Q: What does DFT (PBEsol) give for the Pd self-interstitial in Al3Pd2 (space group P-3m1) (remark: the same calculation in r2SCAN missed its lab check on diffusion in compounds)?
A: The basal-plane migration energy is 2.08 eV and the Ea for diffusion in the a–b plane, formation energy included, stoichiometric material at 300 °C is 2.56 eV.